| formula | space group | method | result |
|---|---|---|---|
| YRhPd4 | Cmmm | r2SCAN | states at the Fermi level per eV per atom of its element (Y 4d) 0.23; states at the Fermi level per eV per atom of its element (Pd 4d) 0.66; states at the Fermi level per eV per atom of its element (Rh 4d) 1.25 |
| Sr3Ni3Ga4 | R3m, no. 160 | r2SCAN | states at the Fermi level per eV per atom of its element (Sr 4d) 0.18; states at the Fermi level per eV per atom of its element (Ni 3d) 0.26; states at the Fermi level per eV per atom of its element (Ga 4s) 0.021; states at the Fermi level per eV per atom of its element (Ga 4p) 0.22 |